Formula	Space group	Case	Theory	Remark	Ionization potential [eV]
AlSrSiH	-	(11$\bar{2}$0) surface slab, ~8 Å thick, outermost H replaced by Br	HISS	-	4.77
ordered In$_{0.8}$Al$_{0.2}$P$_{0.4}$Sb$_{0.6}$	Cm	(010)-oriented surface, 8.7 Å thick	DFT (PBEsol)	-	4.87
PbCs$_2$BrI$_3$	Immm	(010)-oriented surface, 9.3 Å thick	DFT (r2SCAN)	-	5.57
NbK$_2$RbO$_4$	I$\bar{4}$2m	(100)-oriented surface, 8.9 Å thick	HISS	-	6.77
TlHgCsCl$_6$	P312	(11$\bar{2}$0)-oriented surface, 3.4 Å thick	DFT (PBEsol)	-	7.18
Ga3TeSeS	-	Al substituting for Ga (next to 1 Ga, 1 S and 2 Te) in a sheet, 16.7% Al	DFT (r2SCAN)	doubtful	5.55
CuMgP	F$\bar{4}$3m	(110)-oriented surface, 6.1 Å thick	optB88-vdW	-	3.98
Mg2Cd2S3Se	Cm	(010) surface, 4.1 Å film	TASK	-	6.57
lithium antimonate	R$\bar{3}$c	(11$\bar{2}$0)-oriented surface, 5.2 Å thick	DFT (PBEsol)	-	7.09
ordered In$_{0.8}$Ga$_{0.2}$As$_{0.2}$Sb$_{0.8}$	Imm2	(010)-oriented surface, 9.0 Å thick	DFT-LDA	-	4.67
Ti$_2$N$_2$S	Cmc2$_1$	(010)-oriented surface, 11.8 Å thick	DFT (PBEsol)	-	5.40
silicon monotelluride	C2	2D sheet, 1L nanosheet	DFT-LDA	-	4.22